Calculated properties

ordered Al0.375In0.125Ga0.5As (R3m) was studied in GGA-PBE, where its directional harmonic mean hole mass ⟨1/mh*⟩⁻¹ equals 0.125 m_0.

Hf3Zr3N6S2O (Cm) was studied in r²SCAN, where its directional harmonic mean hole mass ⟨1/mh*⟩⁻¹ equals 0.631 m_0 and its enthalpy of mixing ΔH_mix from the Cm end members HfZrN2O and HfZrN2S equals 53.14 meV/atom.